First-principles data

rhombohedral intermetallic Sr2Al3Sn (space group R-3m) / r2SCAN meta-GGA / ε′(633 nm): -9.6 / imaginary relative permittivity (2nk) at 633 nm: 18
thiospinel zinc thiochromite / r2SCAN meta-GGA / bulk modulus divided by modulus of rigidity: 2.04 / longitudinal speed of sound: 6.34 km s⁻¹ / transverse wave speed c_T: 3.45 km s⁻¹ / mean sound velocity v_m: 3.85 km s⁻¹ / characteristic Debye temperature Θ: 439 K / theoretical minimum κ_L: 1.1 W/(m·K)